LiVC2O6 (R-3) by WC (remark: doubtful: it includes the strain energy of another functional's geometry) → heat of formation -1.8 eV/atom
SrLiSeF (#129) by DFT (LDA) → heat of formation -2.7 eV/atom
MoRu4Cu (I422) by DFT-HSE06 (remark: doubtful: it includes the strain energy of another functional's geometry) → heat of formation 0.5 eV/atom
Mn2FePd6 (Fmmm) by DFT-PBEsol (remark: not the ground state) → heat of formation -0.1 eV/atom
HfMn$_{2}$Ni$_{9}$ (#123) by DFT-HSE06 (remark: doubtful: it includes the strain energy of another functional's geometry) → heat of formation -0.3 eV/atom
trilithium nitride (Li$_{3}$N) (#221) by DFT-HSE06 → heat of formation -0.4 eV/atom [measured: Li3N (P6/mmm): formation enthalpy = -164 kJ/mol]
Bi2RuTiO6 (R-3m) by DFT-r2SCAN → heat of formation -1.6 eV/atom
Ta$_{4}$TiAl$_{3}$ (#69) by optB88-vdW (remark: doubtful: it includes the strain energy of another functional's geometry) → heat of formation -0.2 eV/atom
Sc$_{2}$VAlO$_{6}$ (#146) by DFT-PBEsol → heat of formation -3.1 eV/atom
NiPd$_{5}$Cd$_{2}$ (#139) by DFT (LDA) (remark: doubtful: it includes the strain energy of another functional's geometry) → heat of formation -0.1 eV/atom
Na$_{2}$GaI$_{3}$ (#15) by DFT-HSE06 → heat of formation -1.1 eV/atom
Tl$_{2}$Te$_{5}$ (#15) by rev-vdW-DF2 (remark: doubtful: it includes the strain energy of another functional's geometry) → heat of formation 0.0 eV/atom
K2TiBr4I2 (C2/m) by DFT (LDA) → heat of formation -1.9 eV/atom
Nb2NiBi (P21/m) by DFT (LDA) (remark: doubtful: it includes the strain energy of another functional's geometry) → heat of formation 0.1 eV/atom
Mn3Co4Ge (P4/mmm) by DFT-PBEsol → heat of formation -0.1 eV/atom
tin sesquiselenide (Sn$_{2}$Se$_{3}$) (#166) by r2SCAN+rVV10 → heat of formation -0.4 eV/atom
TiVGe$_{2}$Si$_{2}$ (#22) by DFT-PBEsol → heat of formation -0.5 eV/atom
Al$_{2}$PN (#38) by rev-vdW-DF2 → heat of formation -0.5 eV/atom
V$_{4}$C$_{2}$GaSn (#187) by SCAN (remark: doubtful: it includes the strain energy of another functional's geometry) → heat of formation -0.5 eV/atom
CuFeP$_{2}$ (#11) by DFT-PBEsol → heat of formation -0.4 eV/atom
Ba$_{3}$SrZn$_{3}$Cl$_{14}$ (#157) by PBEsol+D3 (remark: doubtful: it includes the strain energy of another functional's geometry) → heat of formation -2.3 eV/atom
Ir$_{7}$Al (#225) by LAK (remark: doubtful: it includes the strain energy of another functional's geometry) → heat of formation -0.2 eV/atom
K$_{2}$CdSiS$_{4}$ (#121) by DFT-PBEsol → heat of formation -0.9 eV/atom
Cd$_{5}$Zn$_{2}$Se$_{7}$ (#160) by SevenNet-0 (machine-learned potential) → heat of formation -0.6 eV/atom